Calculated properties

Task: estimate the r2SCAN+rVV10 result for (cyclopentadienyl)indium adsorbed on bare Mo(110) (1.12 nm² cell) (remark: the adsorbed molecule has a nearly broken bond).
Answer: nearest-neighbor distance from the molecule's In to surface Mo 2.80 angstrom, nearest-neighbor distance from the molecule's C to surface Mo 2.32 angstrom, nearest-neighbor distance from the molecule's H to surface Mo 2.01 angstrom, maximum In-C bond elongation upon adsorption 48 % and net Bader charge of the adsorbed molecule -0.60 e